r2SCAN+rVV10 predicts that a neutral Bi atom on Si's site in hydrogen-passivated silicon (111) surface (in-plane supercell area 1.15 nm²) (remark: this method missed its lab check) has a segregation energy from the eighth atomic layer to the top atomic layer (negative if favourable) of 0.53 eV, a segregation energy from the eighth atomic layer to the second atomic layer (negative if favourable) of 0.10 eV, a segregation energy from the eighth atomic layer to the third atomic layer (negative if favourable) of -0.01 eV, a segregation energy from the eighth atomic layer to the fourth atomic layer (negative if favourable) of 0.00 eV and a segregation energy from the eighth atomic layer to the top atomic layer, with that site's H gone to the gas as ½ H2 (negative if favourable) of -1.37 eV.
RPBE//r2SCAN+rVV10 gives a neutral Sn atom on C's site in H-covered diamond(111) (A_cell = 0.88 nm²) (remark: r2SCAN+rVV10 missed its lab check; includes a rearrangement of the surface) a segregation energy from the eighth atomic layer to the top atomic layer (negative if favourable) of -6.74 eV, a segregation energy from the eighth atomic layer to the second atomic layer (negative if favourable) of -4.14 eV, a segregation energy from the eighth atomic layer to the third atomic layer (negative if favourable) of -1.77 eV and a segregation energy from the eighth atomic layer to the fourth atomic layer (negative if favourable) of -0.35 eV.
HSE06-D3(BJ)//r2SCAN+rVV10 gives a neutral Sb atom on As's site in clean (001) surface of GaAs in the c(4×4)β structure (in-plane supercell area 1.28 nm²) (remark: r2SCAN+rVV10 missed its lab check) a segregation energy from the eighth atomic layer to the top atomic layer (negative if favourable) of -0.77 eV, a segregation energy from the eighth atomic layer to the second atomic layer (a fourfold site next to two anions) (negative if favourable) of -0.35 eV, a segregation energy from the eighth atomic layer to the second atomic layer (a threefold site next to one anion) (negative if favourable) of -0.47 eV, a segregation energy from the eighth atomic layer to the fourth atomic layer (negative if favourable) of -0.19 eV and a segregation energy from the eighth atomic layer to the sixth atomic layer (negative if favourable) of 0.04 eV.
r2SCAN+rVV10 predicts that a neutral Bi atom on As's site in clean (001) surface of GaAs in the c(4×4)β structure (in-plane supercell area 1.28 nm²) (remark: this method missed its lab check) has a segregation energy from the eighth atomic layer to the top atomic layer (negative if favourable) of -1.5 eV, a segregation energy from the eighth atomic layer to the second atomic layer (a fourfold site next to two anions) (negative if favourable) of -0.65 eV, a segregation energy from the eighth atomic layer to the second atomic layer (a threefold site next to one anion) (negative if favourable) of -1.03 eV, a segregation energy from the eighth atomic layer to the fourth atomic layer (negative if favourable) of -0.28 eV and a segregation energy from the eighth atomic layer to the sixth atomic layer (negative if favourable) of 0.04 eV.